First-principles data

1. InOF (Pmn21): HSE06 hybrid DFT total magnetic moment per atom 0.00 μB per atom